Simulation summary

crystal; space group; theory; directional harmonic mean hole mass ⟨1/m_h*⟩⁻¹ [m_0]
GaSBr; No. 38; LDA; 0.818